Simulation summary

LAK on r²SCAN geometries gives a Zn atom (with a share of the trapped electrons; neighbours O at 1.95, 2.01 and 2.09 Å; nearest metal Ga at 2.54 Å; 1.67 Å from the defect) at an O vacancy with one H 2.1 Å away (charge -1; as H on metal; the missing O was bonded to 1 Ga and 2 Zn; the metals nearest to the vacant site are Ga at 1.4 Å, Zn at 1.7 Å, Zn at 1.7 Å, Zn at 2.9 Å and Ga at 3.2 Å) in amorphous Ga-Zn-O with Ga:Zn = 1:5 (remark: such values missed their lab check; a learned potential made the glass; metals trap two of the electrons, and in HSE06 such forms are almost never as stable as charge +1) a nuclear quadrupole coupling constant C_Q of ⁶⁷Zn of -16.3 MHz and a quadrupole asymmetry parameter η of 0.81.

PBEsol (partly with r²SCAN force constants) + T-matrix and Boltzmann transport gives B_{O} in bixbyite In2O3 (Ia-3) (charge state +5, off-site B (interstitial–vacancy-like), free-carrier scattering neglected, defect concentration 1×10²⁰ cm⁻³) (remark: the same calculation in r2SCAN missed its lab check on dopants that give free carriers; the defect's scattering is probably a little low) a mean defect-induced phonon scattering rate at 0.5 THz of 0.44 ns⁻¹, a mean defect-induced phonon scattering rate at 1 THz of 7.5 ns⁻¹, a mean defect-induced phonon scattering rate at 1.5 THz of 44 ns⁻¹, a mean defect-induced phonon scattering rate at 2 THz of 160 ns⁻¹, a mean defect-induced phonon scattering rate at 3 THz of 190 ns⁻¹ and a mean defect-induced phonon scattering rate at 4 THz of 170 ns⁻¹.